DFT results

At the AM05 level, Ag3AuSn4Sb4 (space group P-43m) shows a shear modulus (Hill average) of 4.20 GPa, a Young's modulus (Hill average) of 12.35 GPa, a highest zone-centre vibration of the computed cell of 124.4 cm⁻¹, an energy of mixing from AgSnSb and AuSnSb in the F-43m structure of 1.347 meV/atom, a Poisson's ratio (Hill average) of 0.469 and a longitudinal speed of sound in a polycrystal of 2.991 km/s.

According to r2SCAN+D3(BJ)-ATM, WTi2O6 (space group C222) has a density of states within about 0.4 eV of the Fermi level of 0.307 states/eV per atom, a spin polarisation near the Fermi level of 40.29 % and a largest spin moment on one atom of 0.566 μB.

At the SCAN+rVV10 level, P replacing S (P_S) in CsAu3S2 (space group P-3m1) (1 in 12) shows a net spin moment of the cell of 1 μB and a largest spin moment on one atom of 0.249 μB.

At the GGA-PBEsol level, As substituting for N in Ba3ZnN2O (space group P4/mmm) (1 in 8) shows a substitution energy of 0.1 eV.